Calculated properties

Compound; Symmetry; Theory; Mean distance from the Li site to its 14 nearest neighbours [Å]
monoclinic H2 Li1 N1; Cm; HSE06; 2.454